DFT results

r2SCAN+rVV10, from the Fermi surface gives HfBeSi (P-6m2) a ⟨ħω_p⟩ of 2.71 eV. r²SCAN gives GaO (Imm2) a mass density of 4.65 g/cc, a ΔE vs. competing phases of 37 meV per atom and a cohesive energy (E_coh) of 4.57 eV per atom. r2SCAN+U gives monoclinic WO2 (P21/c) a shear modulus of 105 GPa and a Young's modulus (Y) of 275 GPa. r2SCAN, from the Fermi surface predicts that Zn4Si (P-3m1) has a ⟨ħω_p⟩ of 7.72 eV. r2SCAN+U, with HSE06's ε∞ gives calcite-type iron borate (R-3c) a highest zone-centre phonon wavenumber with the longitudinal-optical (LO) correction of 1377 1/cm. G0W0@r2SCAN (with r2SCAN's spin-orbit coupling added) gives Cs₂LiVO₄ (Cmc2₁) a calculated smallest direct gap from G0W0 with spin-orbit coupling of 6.81 eV and a calculated difference between the direct and fundamental band gaps (G0W0+SOC) of 0.03 eV. r²SCAN gives Th₄N₄S₃ (Amm2) a cell volume per atom of 20 Å^3/atom. r2SCAN+rVV10 gives Mg3ZnO4 (Cm) a cell volume per atom of 12 Å^3/atom. r2SCAN+rVV10 gives the CsPrCuTe₃(152) surface (Cmcm) an electron work function of 4.5 eV. r²SCAN predicts that Li2Al2GeP4 (I222) has a mass density of 2.57 g/cc and a cohesive energy (E_coh) of 3.63 eV per atom. HSE06 predicts that LiBO₂ (lithium metaborate) (Pna2₁) (temperature: 300) has a lattice thermal conductivity along the c axis at 300 K (BTE, HSE06) of 38.66 W m⁻¹ K⁻¹. a learned potential, on a structure that the potential relaxed and DFT didn't predicts that Rb₂Li₂Mg₃H₄F₆ (I4/mmm) has a volume of the MLFF-optimized structure without DFT optimization of 11.61 Å^3/atom, a MLIP formation energy (MLIP-relaxed structure, no DFT relaxation) of -2.236 eV per atom and a ML-potential decomposition energy (negative if stable, structure relaxed by the potential and not by DFT) of 38 meV per atom. HSE06 predicts that Nd2YIn3O9 (P63cm) (remark: 4f levels left out) has a calculated electronic band gap of 3.6 eV. r²SCAN gives Ti₃ON₃ (I-43m) an incompressibility of 176 GPa. r²SCAN gives the V₆IrSi(110) surface (Pm-3) a surface formation energy of 3.1 J/m². r²SCAN predicts that Zn₄NiS₅ (C2) has a cell volume per atom of 19 Å^3/atom.